Calculations on As2S3 in R-3m with r2SCAN+rVV10 shifted to the HSE06 gap yield a calculated onset above band gap of 0.13 eV, an onset of direct absorption at 10 per μm of 1.58 eV, a direct absorption at 589 nm of 40 per μm and an efficiency of an ideal solar cell 0.5 μm thick by direct absorption of 29.9 %.
Calculations on Bi3AsSe3 in P21/m with r2SCAN+rVV10 shifted to the HSE06 gap yield a calculated onset above band gap of 0.14 eV, an onset of direct absorption at 10 per μm of 1.10 eV, a direct absorption at 589 nm of 99 per μm and an efficiency of an ideal solar cell 0.5 μm thick by direct absorption of 20.7 %.
Calculations on La2HCl3 in C2/m with r2SCAN+rVV10 shifted to the HSE06 gap yield a calculated onset above band gap of 0.11 eV, an onset of direct absorption at 10 per μm of 0.87 eV, a direct absorption at 589 nm of 38 per μm and an efficiency of an ideal solar cell 0.5 μm thick by direct absorption of 17.8 %.
With r2SCAN+U+rVV10 shifted to the HSE06 gap, we obtain for HgVCl2 in P-3m1 a calculated onset above band gap of 0.50 eV, an onset of direct absorption at 10 per μm of 2.60 eV, a direct absorption at 589 nm of 0.00 per μm and an efficiency of an ideal solar cell 0.5 μm thick by direct absorption of 9.1 %.
With r2SCAN+rVV10 shifted to the HSE06 gap, we obtain for SrCaCdBiAs in Cmc21 a calculated onset above band gap of 0.38 eV, an onset of direct absorption at 10 per μm of 2.02 eV, a direct absorption at 589 nm of 11 per μm and an efficiency of an ideal solar cell 0.5 μm thick by direct absorption of 19.8 %.
Calculations on Ca2Sb in I4/mmm with r2SCAN+rVV10 shifted to the HSE06 gap yield a calculated onset above band gap of 0.20 eV, an onset of direct absorption at 10 per μm of 1.71 eV, a direct absorption at 589 nm of 24 per μm and an efficiency of an ideal solar cell 0.5 μm thick by direct absorption of 9.9 %.
With r2SCAN+U shifted to the HSE06 gap, we obtain for Fe10OF19 in Amm2 a calculated onset above band gap of 1.33 eV, an onset of direct absorption at 10 per μm of 5.88 eV, a direct absorption at 589 nm of 0.099 per μm and an efficiency of an ideal solar cell 0.5 μm thick by direct absorption of 5.8 %.
Calculations on Rb2TeS2 in Cmc21 with r2SCAN+rVV10 shifted to the HSE06 gap yield a calculated onset above band gap of 0.08 eV, an onset of direct absorption at 10 per μm of 2.54 eV, a direct absorption at 589 nm of 2.1 per μm and an efficiency of an ideal solar cell 0.5 μm thick by direct absorption of 21.0 %.
With r2SCAN shifted to the HSE06 gap, we obtain for PbGaSbO6 in P-31c a calculated onset above band gap of 0.09 eV, an onset of direct absorption at 10 per μm of 3.81 eV, a direct absorption at 589 nm of 4.1 per μm and an efficiency of an ideal solar cell 0.5 μm thick by direct absorption of 27.5 %.
With r2SCAN+rVV10 shifted to the HSE06 gap, we obtain for K2AgSb in Cmcm a calculated onset above band gap of 0.46 eV, an onset of direct absorption at 10 per μm of 2.35 eV, a direct absorption at 589 nm of 0.52 per μm and an efficiency of an ideal solar cell 0.5 μm thick by direct absorption of 15.8 %.
With r2SCAN+rVV10 shifted to the HSE06 gap, we obtain for AlSe (aluminum monoselenide) in C2/m a calculated onset above band gap of 1.33 eV, an onset of direct absorption at 10 per μm of 3.59 eV, a direct absorption at 589 nm of 0.00 per μm and an efficiency of an ideal solar cell 0.5 μm thick by direct absorption of 1.5 %.
Calculations on Li2AgBi3Se6 in C2/m with r2SCAN shifted to the HSE06 gap+SOC yield a calculated onset above band gap of 0.38 eV, an onset of direct absorption at 10 per μm of 1.51 eV, a direct absorption at 589 nm of 36 per μm and an efficiency of an ideal solar cell 0.5 μm thick by direct absorption of 14.7 %.
With r2SCAN+rVV10 shifted to the HSE06 gap, we obtain for ordered Ba0.5Ca0.5Se in P4/nmm a calculated onset above band gap of 0.26 eV, an onset of direct absorption at 10 per μm of 3.51 eV, a direct absorption at 589 nm of 0.00 per μm and an efficiency of an ideal solar cell 0.5 μm thick by direct absorption of 4.7 %.
Calculations on Y3BiO3 in C2/m with r2SCAN shifted to the HSE06 gap yield a calculated onset above band gap of 0.58 eV, an onset of direct absorption at 10 per μm of 1.54 eV, a direct absorption at 589 nm of 10 per μm and an efficiency of an ideal solar cell 0.5 μm thick by direct absorption of 14.0 %.
With r2SCAN shifted to the HSE06 gap, we obtain for BiPdO3 in P21/m a calculated onset above band gap of 0.17 eV, an onset of direct absorption at 10 per μm of 2.16 eV, a direct absorption at 589 nm of 7.6 per μm and an efficiency of an ideal solar cell 0.5 μm thick by direct absorption of 27.5 %.
With r2SCAN+rVV10 shifted to the HSE06 gap, we obtain for Ba2MgTe3 in Pnma a calculated onset above band gap of 0.47 eV, an onset of direct absorption at 10 per μm of 3.37 eV, a direct absorption at 589 nm of 0.00 per μm and an efficiency of an ideal solar cell 0.5 μm thick by direct absorption of 7.7 %.
Calculations on KCuSeBr6 in C2 with r2SCAN+rVV10 shifted to the HSE06 gap yield a calculated onset above band gap of 0.04 eV, an onset of direct absorption at 10 per μm of 2.00 eV, a direct absorption at 589 nm of 30 per μm and an efficiency of an ideal solar cell 0.5 μm thick by direct absorption of 23.9 %.
With r2SCAN shifted to the HSE06 gap, we obtain for Ca3Si9B36C in R3m a calculated onset above band gap of 0.60 eV, an onset of direct absorption at 10 per μm of 3.53 eV, a direct absorption at 589 nm of 0.00 per μm and an efficiency of an ideal solar cell 0.5 μm thick by direct absorption of 4.0 %.
With r2SCAN shifted to the HSE06 gap, we obtain for LiSb3O4Br2 in Amm2 a calculated onset above band gap of 1.06 eV, an onset of direct absorption at 10 per μm of 3.70 eV, a direct absorption at 589 nm of 0.00 per μm and an efficiency of an ideal solar cell 0.5 μm thick by direct absorption of 0.7 %.
Calculations on ordered Sr0.5Ca0.5Te0.5Se0.5 in R3m with r2SCAN+rVV10 shifted to the HSE06 gap yield a calculated onset above band gap of 0.85 eV, an onset of direct absorption at 10 per μm of 3.54 eV, a direct absorption at 589 nm of 0.00 per μm and an efficiency of an ideal solar cell 0.5 μm thick by direct absorption of 1.7 %.
With r2SCAN shifted to the HSE06 gap, we obtain for NaAg(CO3)2 in R-3 a calculated onset above band gap of 0.00 eV, an onset of direct absorption at 10 per μm of 1.36 eV, a direct absorption at 589 nm of 61 per μm and an efficiency of an ideal solar cell 0.5 μm thick by direct absorption of 33.6 %.
Calculations on o-yttrium manganite with r2SCAN+U shifted to the HSE06 gap yield a calculated onset above band gap of 0.77 eV, an onset of direct absorption at 10 per μm of 2.94 eV, a direct absorption at 589 nm of 0.019 per μm and an efficiency of an ideal solar cell 0.5 μm thick by direct absorption of 6.7 %.
Calculations on TiVO4 in Pmn21 with r2SCAN+U shifted to the HSE06 gap yield a calculated onset above band gap of 0.33 eV, an onset of direct absorption at 10 per μm of 2.85 eV, a direct absorption at 589 nm of 0.00 per μm and an efficiency of an ideal solar cell 0.5 μm thick by direct absorption of 5.9 %.
Calculations on TlMnIn2O6 in P1 with r2SCAN+U shifted to the HSE06 gap yield a calculated onset above band gap of 0.86 eV, an onset of direct absorption at 10 per μm of 2.59 eV, a direct absorption at 589 nm of 0.45 per μm and an efficiency of an ideal solar cell 0.5 μm thick by direct absorption of 14.2 %.